DFT results

Q: What does r2SCAN molecular dynamics give for the F primary knock-on atom (PKA) in AlF3 (α-AlF3 structure, bonded to 2 Al, 176-atom cell at 0 K, kicked along [0.86 0.14 -1 0.32], 29° from pointing at a bonded neighbour, on a line that passes 0.9 Å from the Al atom 1.6 Å ahead)?
A: The maximum kinetic energy of any atom other than the PKA at a recoil energy of 11.9 eV is 2.8 eV, the maximum kinetic energy of any atom other than the PKA at a recoil energy of 14.3 eV is 3.4 eV, the maximum kinetic energy of any atom other than the PKA at a recoil energy of 17.2 eV is 4.0 eV, the maximum kinetic energy of any atom other than the PKA at a recoil energy of 20.6 eV is 4.7 eV, the maximum kinetic energy of any atom other than the PKA at a recoil energy of 24.8 eV is 5.5 eV and the maximum kinetic energy of any atom other than the PKA at a recoil energy of 27.1 eV is 5.9 eV.

Task: estimate the r2SCAN molecular dynamics result for a recoiling P atom in InP [F-43m] (bonded to 4 In, 144-atom cell at 0 K, kicked along [-0.2 -1 -0.57], 29° from pointing at a bonded neighbour, on a line that passes 1.2 Å from the In atom 2.2 Å ahead).
Answer: maximum kinetic energy of any atom other than the PKA at a recoil energy of 6.91 eV 1.6 eV, maximum kinetic energy of any atom other than the PKA at a recoil energy of 8.29 eV 1.9 eV, maximum kinetic energy of any atom other than the PKA at a recoil energy of 9.95 eV 2.3 eV, maximum kinetic energy of any atom other than the PKA at a recoil energy of 11.9 eV 2.6 eV, maximum kinetic energy of any atom other than the PKA at a recoil energy of 13.1 eV 2.9 eV and maximum kinetic energy of any atom other than the PKA at a recoil energy of 14.3 eV 3.1 eV